Computed values

formula & symmetry & theory & average volume of lutetium atoms by Bader partitioning [Å³] & average volume of rhodium atoms by Bader partitioning [Å³] & average volume of carbon atoms by Bader partitioning [Å³] \\
\hline
LuRh$_{3}$C & Pm$\bar{3}$m, No. 221 & DFT-r2SCAN & 12.9 & 16.5 & 7.5 \\